DFT results

Compound	Symmetry	System	Theory	E_surf [J m⁻²]
ordered K0.25Na2.75AlF6(001) surface	P1, triclinic	-	r2SCAN	0.6
KZn4As2P(103) surface	P4/mmm, tetragonal	-	r2SCAN	0.4
HfNb2O7(010) surface	C2/c, monoclinic	-	r2SCAN	1.1
Na2LiMg2In3	P-4m2	(100) surface	r2SCAN	0.4